First-principles data

rev-vdW-DF2//r2SCAN+rVV10 run on amorphous SiO2 with 4.1 OH per nm², reaction O-H* + Mn(iPr-amd)2 → O-Mn(iPr-amd)* + HiPr-amd (Mn(iPr-amd)2 = bis(N,N'-diisopropylacetamidinato)manganese) at a full inhibitor layer of (dimethylamino)trimethylsilane (bound by SiMe3(NMe2) + H* → SiC3H9* + C2H7N; 2.8 per nm²), less one molecule per cell,, 1.45 nm² cell (remark: not checked against measurements; one patch of a glass that a learned potential made; the slab has a lower form) finished: ETS relative to the separated reactants = -0.02 eV, reaction energy from the separated reactants to the adsorbed products = -0.77 eV, ΔE_rxn (separated reactants → separated products) = -0.22 eV
transition-state theory on r2SCAN+rVV10 run on clean Cu(111), RuO4 adsorbed on a full inhibitor layer of butyl(dimethylamino)dimethylsilane (bound by SiMe2(nBu)(NMe2) → SiC8H20N* + ½ H2; 1.3 per nm²), at a gas pressure of 10 Pa, in a 1.48 nm² simulation cell (remark: not checked against measurements; with estimated vibrations) finished: log₁₀ of the equilibrium fractional surface coverage of the undissociated molecule at 250 °C, reactions excluded = 0.0
transition-state theory on r2SCAN+rVV10 run on bare Ru(0001), TiBr4 adsorbed on a full inhibitor layer of aniline (bound by aniline → C6H6N* + ½ H2; 1.9 per nm²), less one molecule per cell,, 1.57 nm² cell (remark: not checked against measurements; a better pose may have been missed; with estimated vibrations) finished: activation energy of non-dissociative desorption at 400 °C (Arrhenius) = 1.32 eV, log10 of the pre-exponential factor for molecular desorption in s⁻¹ at 400 °C = 17.5, log10 of the first-order rate constant for molecular desorption in s⁻¹ at 250 °C = 4.8, log10 of the first-order rate constant for molecular desorption in s⁻¹ at 400 °C = 7.6, log10 of the first-order rate constant for molecular desorption in s⁻¹ at 550 °C = 9.4
HSE06-D3(BJ)//r2SCAN+rVV10 run on a-HfO₂ slab with 6.7 surface OH per nm², reaction O-[C4H12NSi]* + Hf(NO3)4 → O-Hf(NO3)3* + [C4H12NSi]NO3 at a full inhibitor layer of bis(dimethylamino)dimethylsilane (bound by SiMe2(NMe2)2 + H* → SiC4H12N* + C2H7N; 1.7 per nm²), lateral cell area: 1.19 nm² (remark: not checked against measurements; an unconfirmed saddle; one patch of a glass that a learned potential made) finished: ETS relative to the separated reactants = 1.52 eV, activation energy Ea referenced to the adsorbed state = 2.18 eV
r2SCAN+rVV10 run on amorphous Si₃N₄ surface with 4.3 NH₂ nm⁻² and 4.3 NH nm⁻², reaction [C2H4S2]H* + Ru(EtCp)2 → [C2H4S2]Ru(EtCp)* + EtCpH (Ru(EtCp)2 = bis(ethylcyclopentadienyl)ruthenium) at a full inhibitor layer of 1,2-ethanedithiol (bound by ethanedithiol + NH2* → C2H5S2* + NH3; 3.4 per nm²), lateral cell area: 1.16 nm² (remark: not checked against measurements; its edge-sharing tetrahedra may be unusually reactive; one patch of a glass that a learned potential made; the reference layer relaxed to a lower form; the slab has a lower form) finished: ETS relative to the separated reactants = 0.93 eV, reaction energy from the separated reactants to the adsorbed products = -0.14 eV, ΔE_rxn (separated reactants → separated products) = 0.44 eV
transition-state theory on r2SCAN+rVV10 run on clean TiN(100) surface, Mo(CO)6 adsorbed on a full inhibitor layer of hexafluoroacetylacetone (enol) (bound by Hhfac → C5HO2F6* + ½ H2; 2.8 per nm²), less one molecule per cell,, at a gas pressure of 10 Pa, in a 1.78 nm² simulation cell (remark: not checked against measurements; its electronic state is in doubt; with estimated vibrations) finished: log₁₀ of the equilibrium fractional surface coverage of the undissociated molecule at 250 °C, reactions excluded = -7.0
transition-state theory on optB88-vdW//r2SCAN+rVV10 run on clean W(110), tetrakis(dimethylamido)hafnium adsorbed on a full inhibitor layer of dichlorodimethylsilane (bound by SiMe2Cl2 → SiC2H6* + 2 Cl*; 2.0 per nm²), at a gas pressure of 10 Pa, in a 1.48 nm² simulation cell (remark: not checked against measurements; the inhibitors move aside, over an unknown barrier; with estimated vibrations) finished: log₁₀ of the equilibrium fractional surface coverage of the undissociated molecule at 250 °C, reactions excluded = -7.3
optB88-vdW//r2SCAN+rVV10 run on wurtzite CoO(0001) with 5.7 bridging OH per nm² (a model of cobalt's native oxide), reaction O-[C6H11]* + Ru(EtCp)2 → O-Ru(EtCp)* + [C6H11]EtCp* (Ru(EtCp)2 = bis(ethylcyclopentadienyl)ruthenium) at a full inhibitor layer of 3-hexyne (bound by hexyne + H* → C6H11*; 2.8 per nm²), less one molecule per cell,, 1.40 nm² cell (remark: not checked against measurements; a higher saddle may lie on the way; an unconfirmed saddle; this method nearly closes the oxide's gap) finished: ETS relative to the separated reactants = 1.96 eV, activation energy Ea referenced to the adsorbed state = 3.13 eV
transition-state theory on optB88-vdW//r2SCAN+rVV10 (no better than guessing on published processes) run on bare Cu(111) versus amorphous SiO2 with 4.1 OH per nm², initial uptake of (tert-butylimido)tris(dimethylamido)tantalum with no inhibitor, precursor at 10 Pa (remark: r2SCAN+rVV10 missed its lab check on sticking probabilities; first steps on ideal surfaces, not a film's selectivity; one patch of a glass that a learned potential made; the limits are for a further step that takes 1 s or no time; the slab has a lower form; this approach missed its lab check on selectivity; uptake on Cu(111) may be too high) finished: lower bound on log10(r_uptake on Cu(111) / r_uptake on SiO₂) at 250 °C = -2.2, lower bound on log10(r_uptake on Cu(111) / r_uptake on SiO₂) at 350 °C = -3.2, upper limit of log10(R_Cu(111)/R_SiO₂) for uptake at 250 °C = -0.7, upper limit of log10(R_Cu(111)/R_SiO₂) for uptake at 350 °C = -2.0
optB88-vdW//r2SCAN+rVV10 run on (110) face of silicon in which every outermost atom carries one hydrogen atom, reaction Ru(dmbd)(CO)3 → Ru(dmbd)(CO)2* + CO (Ru(dmbd)(CO)3 = tricarbonyl(2,3-dimethylbutadiene)ruthenium), lateral cell area: 1.25 nm² (remark: not checked against measurements) finished: reaction energy from the separated reactants to the adsorbed products = 0.55 eV, ΔE_rxn (separated reactants → separated products) = 0.75 eV, desorption energy E_des of the gas-phase product = 0.20 eV
transition-state theory on optB88-vdW//r2SCAN+rVV10 run on a-Al₂O₃ slab with 7.2 surface OH per nm², reaction O-H* + AsH3 → O-AsH2* + H2 (with that O pulled off the surface in the product's settled form, so that the unit has no bond to the surface), at a gas pressure of 10 Pa, in a 1.11 nm² simulation cell (remark: not checked against measurements; a product has no bond to the surface, and might desorb; includes a surface proton's move; one patch of a glass that a learned potential made; the slab has a lower form) finished: lg(k_des/s⁻¹) for gaseous product desorption, T = 250 °C = 12.9
transition-state theory on rev-vdW-DF2//r2SCAN+rVV10 run on 4H-SiC(0001) slab with every top-layer silicon atom terminated by one hydrogen atom, (1-ethyl-1,4-cyclohexadiene)(ethylbenzene)ruthenium adsorbed, at a gas pressure of 10 Pa, in a 0.98 nm² simulation cell (remark: not checked against measurements; crowded by its periodic images; on the hexagonally stacked one of this polytype's two terraces) finished: log₁₀ of the equilibrium fractional surface coverage of the undissociated molecule at 250 °C, reactions excluded = -7.8